Density: theory against experiment

### Pb5O4(SO4) (P21/c)
| source | value | notes |
|---|---|---|
| experiment | 8.095 g/cm³ | monoclinic, calculated from X-ray cell |
| r2SCAN | 7.79 g/cm³ | calculated |
| PBEsol | 8.018 g/cm³ | calculated |
| HSE06 | 7.51 g/cm³ | calculated |

### SnP3 (R-3m)
| source | value | notes |
|---|---|---|
| experiment | 4.1 g/cm³ | 273 K |
| r2SCAN | 4.13 g/cm³ | calculated |
| PBE | 4.061 g/cm³ | calculated |
| PBEsol | 4.34 g/cm³ | calculated |

### thiospinel CuIr2S4 (Fd-3m)
| source | value | notes |
|---|---|---|
| experiment | 7.84 g/cm³ | cuproiridisite |
| PBE | 7.815 g/cm³ | calculated |
| r²SCAN+rVV10 | 8.09 g/cm³ | calculated |
| r2SCAN | 8 g/cm³ | calculated |

### ilmenite NaSbO3 (R-3)
| source | value | notes |
|---|---|---|
| experiment | 4.82 g/cm³ | brizziite, specific gravity |
| experiment | 4.95 g/cm³ | brizziite, calculated from X-ray cell |
| experiment | 4.8 g/cm³ | powder, commercial grade, about 95% pure |
| HSE06 | 4.9 g/cm³ | calculated |
| r2SCAN | 4.94 g/cm³ | calculated |
| PBEsol | 4.863 g/cm³ | calculated |

### Pb3(AsO4)2 (P21/c)
| source | value | notes |
|---|---|---|
| experiment | 7.8 g/cm³ | - |
| r²SCAN+rVV10 | 7.69 g/cm³ | calculated |
| r2SCAN | 7.46 g/cm³ | calculated |
| HSE06 | 7.23 g/cm³ | calculated |

### Ca(IO3)2·H2O (P21/c)
| source | value | notes |
|---|---|---|
| experiment | 4.24 g/cm³ | brüggenite, single crystal, measured specific gravity |
| experiment | 4.25 g/cm³ | - |
| experiment | 4.267 g/cm³ | brüggenite, calculated from X-ray cell |
| r2SCAN | 4.26 g/cm³ | calculated |
| r²SCAN0 | 4.32 g/cm³ | calculated |

### bcc V
| source | value | notes |
|---|---|---|
| experiment | 6.11 g/cm³ | bcc |
| experiment | 6100 kg/m³, or 6.1 g/cm³ | at STP |
| PBEsol | 6.529 g/cm³ | calculated |
| PBE | 6.281 g/cm³ | calculated |
| derived from the RPA on the volume (on r²SCAN's orbitals) | 6.14 g/cm³ | calculated |

### UOs2 (Fd-3m)
| source | value | notes |
|---|---|---|
| experiment | 19.42 g/cm³ | MgCu2 type (C15), 297 K, X-ray powder diffraction |
| PBE | 19.24 g/cm³ | calculated |
| PBEsol | 19.96 g/cm³ | calculated |
| r2SCAN | 19.3 g/cm³ | calculated |

### Gd2Al (Pnma)
| source | value | notes |
|---|---|---|
| experiment | 7.116 g/cm³ | X-ray density |
| r2SCAN | 6.99 g/cm³ | calculated |

### TaSe2 (P-6m2)
| source | value | notes |
|---|---|---|
| experiment | 8.665 g/cm³ | 4Ha |
| r²SCAN+D3(BJ) | 8.501 g/cm³ | calculated |
| vdW-DF3-opt2 | 8.66 g/cm³ | calculated |
| rev-vdW-DF2 | 8.58 g/cm³ | calculated |

### PuPd (Pnma)
| source | value | notes |
|---|---|---|
| experiment | 12.65 g/cm³ | FeB type, X-ray density, X-ray diffraction |
| r2SCAN | 12.44 g/cm³ | calculated |
| PBEsol | 13.4 g/cm³ | calculated |

### NaNdP4O12 (P21/c)
| source | value | notes |
|---|---|---|
| experiment | 3.45 g/cm³ | - |
| experiment | 3.43 g/cm³ | monoclinic, from lattice constants |
| r2SCAN | 3.4 g/cm³ | calculated |

### SrTi(PO4)2 (C2/c)
| source | value | notes |
|---|---|---|
| experiment | 3.492 g/cm³ | single crystal, 298 K, X-ray density, single-crystal X-ray diffraction |
| r²SCAN+rVV10 | 3.53 g/cm³ | calculated |
| r2SCAN | 3.47 g/cm³ | calculated |
| HSE06 | 3.43 g/cm³ | calculated |

### Tl2HfCl6 (Fm-3m)
| source | value | notes |
|---|---|---|
| experiment | 5.25 g/cm³ | - |
| r2SCAN | 5.24 g/cm³ | calculated |
| r²SCAN+rVV10 | 5.49 g/cm³ | calculated |
| HSEsol | 5.41 g/cm³ | calculated |

### CaB2O4 (Pccn)
| source | value | notes |
|---|---|---|
| experiment | 2.878 g/cm³ | calciborite |
| experiment | 2.88 g/cm³ | calciborite |
| r2SCAN | 3.28 g/cm³ | calculated |

### MgUB2O7 (Pbcm)
| source | value | notes |
|---|---|---|
| experiment | 4.7 g/cm³ | orthorhombic, X-ray diffraction |
| r2SCAN | 4.64 g/cm³ | calculated |